[PBE+D3(BJ)] Sr4Te3S in Pm-3m: electron effective mass m* = 0.30 m₀
[revPBE] MgZnSSe in P3m1: harmonic mean of the directional hole effective masses = 0.500 m₀
[WC] hcp Re in P6_3/mmc, #194: density of electronic states g(E) within roughly 0.2 eV on either side of the Fermi level = 0.781 states/eV per atom, directionally averaged bare plasma frequency = 7.778 eV, ab-plane unscreened plasma frequency = 7.155 eV, intraband plasma energy for polarisation parallel to the c axis = 8.895 eV, mean ρ_0 × λ over crystal directions = 5.800 10⁻¹⁶ Ω m², bulk resistivity × MFP, basal plane = 6.814 10⁻¹⁶ Ω m²
[DFT-PBEsol] MoTiN2 in P-6m2, #187: formation energy from the elements = -1.21 eV atom⁻¹